Calculations on Cl diffusion along the coincidence interface of Cu(001) with TiN(001) (matched at 13:9 surface cells, rotated by 33.7°, TiN strained by 1.5% and 1.5%) with RPBE (remark: the same calculation in r2SCAN missed its lab check; an idealized interface) yield a vacancy-mediated migration barrier of substitutional Cl on Cu sites along [110], as an Cl–vacancy pair of 0.64 eV and a vacancy-mediated migration barrier of substitutional Cl on Cu sites along [-110], as an Cl–vacancy pair of 0.64 eV.
Calculations on Cl diffusion along the Σ17 (410)[001] symmetric tilt grain boundary in fcc Cu with DFT (r2SCAN) (remark: this method missed its lab check) yield a vacancy-mediated migration barrier of substitutional Cl on Cu sites along [001], as an Cl–vacancy pair of 1.26 eV, a vacancy-mediated migration barrier of substitutional Cl on Cu sites along [1-40], as an Cl–vacancy pair of 1.81 eV and an E_m of the Cl interstitial/interstitialcy along [1-40] of 1.28 eV.